First-principles data

Compound, Symmetry, System, Functional, Remark, Result
gaseous Mo(O)Me, -, name: methyloxomolybdenum, ωB97M-V//ωB97X-D3(BJ), a ground state's spin is unsure, energy change on structural relaxation of the anion after vertical electron attachment -0.02 eV
clean (110)-oriented RuAl surface, -, "surface Ru atom (bonded to 6 Al and 4 Ru, and to Cl of the adsorbate; 0.1 Å above the adsorbate-free surface's top heavy atom; one of 2 alike) beside intact adsorbed SiMeCl3, coverage = 1.00/nm2", PBEsol ΔSCF on r²SCAN+rVV10 geometries, "its lab check passed, but had no case like this; at best metastable, as a reacted form is lower", ruthenium 3d5/2 core-electron binding energy shift (ΔCEBE) from the same level in the substrate 0.01 eV
amorphous InGaO_x (In/Ga = 1/5), -, "O atom (bonded to 3 Ga; 3.03 Å from the defect) at interstitial H (charge -1; as a hydroxyl; nearest metals Ga at 2.6 Å, Ga at 2.6 Å, Ga at 2.7 Å, Ga at 2.8 Å and Ga at 2.8 Å)", DFT-r2SCAN, "not checked against measurements; a learned potential made the glass; metals trap two of the electrons, and in HSE06 such forms are almost never as stable as charge +1; includes a lasting rearrangement of the glass; without the cell's charged background, about 0.2 eV higher per unit of positive charge; with the core hole its sign may differ", initial-state ΔBE(O 1s) vs. the O mean in the defect-free film -0.35 eV; initial-state O 1s core-level binding energy shift relative to the same atom in the defect-free structure 0.00 eV
amorphous SiO2 surface with an OH density of 4.1 nm⁻², -, "reaction O-H* + Ru(dmpd)2 → O-Ru(dmpd)* + Hdmpd (Ru(dmpd)2 = bis(2,4-dimethylpentadienyl)ruthenium) at a full inhibitor layer of bis(dimethylamino)dimethylsilane (bound by SiMe2(NMe2)2 + H* → SiC4H12N* + C2H7N; 2.1 per nm²), 1.45 nm² supercell", HSE06-D3(BJ)//r²SCAN+rVV10, not checked against measurements; one patch of a glass that a learned potential made; the slab has a lower form, ΔE_r for forming the adsorbed products from the non-interacting reactants 0.89 eV
"initially bare Al(111), after adsorbing 4.8 Br per nm²", -, 0.83 nm² cell, r²SCAN+rVV10, "a rebuilt layer, which a real surface needn't reach", "pre-modification mean Bader charge of surface Al that becomes bonded to 1 added Br 0.01 e; Q_Bader (mean, after modification) of surface Al bonded to 1 added Br 0.41 e; mean interatomic distance, prior to modification, along the Al–Al back bonds that stay intact, for surface Al binding 1 added Br 2.835 Å; avg. Al-Al back bond length, modified surface, intact bonds, surface Al with 1 added Br 2.855 Å"
interfacial H at coincident Ru(0001)/w-AlN(000-1) (N-terminated), -, "one solute per 0.76 nm² of interface, lattice-matched at 4:3 surface cells with a 30° twist, mismatch strain of 0.5% and 0.5% taken up by AlN", RPBE, "the same calculation in r2SCAN missed its lab check; an idealized interface, with no sites tried inside the AlN; includes a transfer of charge that parted faces wouldn't have", "change in Griffith work of interfacial separation per solute atom (Rice-Wang, negative if embrittling), solute on the AlN fracture surface -2.72 eV"
Mg3Pt, P63/mmc, after r2SCAN structural relaxation, DFT-PBEsol, -, average Fermi velocity 7.80 ×10⁵ m/s
amorphous In-Ga-Zn oxide (In:Ga:Zn = 2:1:3), -, "Zn atom (bonded to 4 O; 3.55 Å from the defect) at an O vacancy holding one H (charge -1; as H on metal; the missing O was bonded to 1 In, 2 Ga and 1 Zn; nearest metals Ga at 1.3 Å, In at 1.7 Å, Zn at 2.7 Å, Ga at 3.1 Å and Zn at 3.3 Å)", DFT-r2SCAN, "not checked against measurements; a learned potential made the glass; metals trap two of the electrons, and in HSE06 such forms are almost never as stable as charge +1; without the cell's charged background, about 0.2 eV higher per unit of positive charge; with the core hole its sign may differ", initial-state ΔBE(Zn 1s) vs. the Zn mean in the defect-free film -0.10 eV; initial-state Zn 1s core-level binding energy shift relative to the same atom in the defect-free structure -0.01 eV
ZrSi2, Cmcm, "Si interstitial (Si(i)), most stable open-site configuration found, dumbbells excluded", r²SCAN + dilute-defect thermodynamics, not checked against measurements, "E_f^eff (300 °C, stoichiometric) 2.90 eV; effective defect formation energy E_f,eff from the local Arrhenius slope of concentration at 300 °C, off-stoichiometric with 0.2 at.% excess Si 2.35 eV; effective defect formation energy E_f,eff from the local Arrhenius slope of concentration at 300 °C, off-stoichiometric with 0.2 at.% excess Zr 4.00 eV"
amorphous InGaZnO4, -, "O atom (bonded to 2 In, 1 Ga and 1 Zn at 2.05 to 2.19 Å), defect-free, quenched sample 3", r²SCAN with semicore states, such values missed their lab check; a learned potential made the glass, oxygen-17 quadrupolar coupling C_Q -1.43 MHz
"freestanding Hf0.5Zr0.5O2 membrane with (101) faces and 5 cation layers, derived from the polar oIII polymorph (Pca2_1)", -, "P_s along c, interleaved Hf and Zr atomic layers, nothing adsorbed", r²SCAN+rVV10, not checked against measurements; it may have no barrier to the lower form; only metastable; the k-mesh can miss a band edge, ionisation energy E_I on the P+ side 5.61 eV; IP (P⁻ surface) 6.63 eV; electron affinity of the positive polar surface 1.86 eV; P− surface electron affinity 2.88 eV; calculated E_gap (counting any surface states) 3.8 eV
ZnSe, -, Ta atom occupying a Zn lattice site (TaZn), r²SCAN with HSE06 band edges, -, "zero-phonon energy for electron capture at a centre of charge +2 1.55 eV; reorganization energy for electron capture by the q = +2 defect 0.29 eV; avg. phonon energy (e⁻ capture at q = +2) 24 meV; HR factor S, lower limit (e⁻ capture, charge state +2) 11.8; configuration-coordinate crossing-point barrier for electron capture by the +2 charge state 1.41 eV; emission FWHM at 300 K for electron capture in charge state +2 0.30 eV"
amorphous TiO2 with 4.1 OH per nm², -, "reaction O-H* + Hf(NO3)4 → O-Hf(NO3)3* + HNO3, 1.46 nm² cell, gas at 10 Pa", transition-state theory on HSE06-D3(BJ)//r²SCAN+rVV10, not checked against measurements; one patch of a glass that a learned potential made, "−k_B d ln k_des/d(1/T) of the gaseous product at 250 °C 0.74 eV; lg(k_des/s⁻¹) for gaseous product desorption, T = 250 °C 11.1"
GaAs, -, "As vacancy neighboring a Si atom occupying a Ga lattice site (VAs–SiGa), total magnetic moment 0 μB for q = +2 and 1 μB for q = +1, metastable configuration at q = +2", HISS, one charge is never the lowest (negative U); the pair isn't bound at some charges; one vibration describes it poorly; such values missed their lab check, "S (q = +2, from the q = +1 geometry) 100; effective phonon frequency ħΩ for charge state +2 in the +2/+1 configuration coordinate diagram 12 meV; S (q = +1, from the q = +2 geometry) 24; effective phonon frequency ħΩ for charge state +1 in the +2/+1 configuration coordinate diagram 11 meV; emission FWHM at 0 K for electron capture in charge state +2 0.09 eV"
clean Si(111)-2×2 with adatoms, -, "band of the antisymmetric B-H stretch of BH3 bonded to Si (2 modes per cell) at the reacting site after the step B2H6(g) → BH3* + BH3(g) (at an adatom and the nearest rest atom (bare Si and bare Si)), cell area 1.5 nm²", r²SCAN+rVV10, the product may have lower forms, avg. bond length (stretching bonds) 1.216 Å; bond-projected interatomic force constant in Cartesian coordinates 18.3 eV/Å²
Tc + Sb system (two neutral atoms in free space), -, "lowest state found, E(AB) − E(A) − E(B)", scalar-relativistic Hartree-Fock, not checked against measurements, interaction energy ΔE_int at 2.4 Å 0.534 eV